Calculated properties

Al3Sc (Pm-3m), Rh_Al defect, rich limits from the elemental reference phases or the onset of spontaneous vacancy formation, neglecting secondary compound phases | r2SCAN meta-GGA (remark: not checked against measurements) | heat of solution of bulk rhodium at the Al-rich limit: -1.37 eV | heat of solution of bulk rhodium at the Sc-rich limit: -2.02 eV
one excess Ge atom in hydrogenated a-SiCN at 39 at.% H, charge state 0, ground-state site in each structural model, averaged over models | DD-PBE0 on r2SCAN geometries (remark: not checked against measurements; the glass is a bond-switching model) | dissolution energy with respect to a free Ge atom: -2.46 eV
porous organosilicate glass (SiCOH) with two methyl groups to three Si (modelled as Si27C18O45H54), one Ne atom, at one cell's lowest site, centred 2.69 Å from the nearest atom of the undisturbed glass, closest contact Ne to H 2.75 Å | rev-vdW-DF2 on r2SCAN+rVV10 geometries (remark: not checked against measurements; the glass is a bond-switching model) | energy of solution from the gas phase (negative if energetically favourable): -0.09 eV
WN (Pm-3m), Au on N's site, rich limits set by the pure elements or spontaneous vacancies, ignoring other compounds | r2SCAN meta-GGA (remark: not checked against measurements) | heat of solution of bulk gold at the W-rich limit: 4.55 eV | heat of solution of bulk gold at the N-rich limit: 5.51 eV